Simulation summary

4H-SiC, Si<sub>C</sub>–Mg<sub>Si</sub> center, 4H polytype, charge +1, spin 1/2, on the hexagonal site of Si and the quasi-cubic site of C, about Cs symmetry, nucleus: C with 3 Si at 1.87 to 1.99 Å and 1 Mg at 2.14 Å, 2.33 Å from the atom with the most spin, mean of 2 alike by HSE06 (remark: this charge is never the stable one) => isotropic ¹³C hyperfine coupling a 38.7 MHz, axial ¹³C hyperfine coupling b (A∥ = a + 2b) 6.95 MHz, net spin on the atom (in its Voronoi cell) 0.073 electrons, net s spin on the atom (in its PAW sphere) 0.006 electrons, net p spin on the atom (in its PAW sphere) 0.039 electrons